bixbyite (Ia-3) In2O3 with a hydroxylated (111) face carrying bridging OH at an areal density of 3.4 nm⁻², surface In atom (bonded to 5 O, and to Cl of the adsorbate; 1.3 Å below the adsorbate-free surface's top heavy atom) beside reacted HCl (split into Cl (on In) and H (on O)), coverage 0.56 per nm²
functional: HSE06 ΔSCF on r2SCAN+rVV10 geometries
remark: its lab check passed, but had no case like this; its calibration, in a metal, may not carry over; other products may be lower
EB(In 3d5/2) (adsorbate-free surface E_vac = 0, calibrated to one experimental line): 448.83 eV

bare InAs(110), surface In atom (bonded to 3 As, and to Cl of the adsorbate; 0.3 Å below the adsorbate-free surface's top heavy atom) beside the adsorbed product of the step HfCl4 → HfCl3* + Cl*, coverage 0.64 per nm²
functional: r2SCAN ΔSCF on r2SCAN+rVV10 geometries
remark: its lab check passed, but had no case like this; its calibration, in a metal, may not carry over; the product may have lower forms
EB(In 3d5/2) (adsorbate-free surface E_vac = 0, calibrated to one experimental line): 449.12 eV

clean (111) surface of iridium, In atom (bonded to 3 Cl, and to Ir of the surface) of intact adsorbed InCl3, coverage 0.98 per nm²
functional: PBEsol ΔSCF on r2SCAN+rVV10 geometries
remark: its lab check passed, but had no case like this; its calibration, in a metal, may not carry over; at best metastable, as a reacted form is lower
In 3d5/2 binding energy (referenced to the Fermi level, calibrated to one measured line): 444.01 eV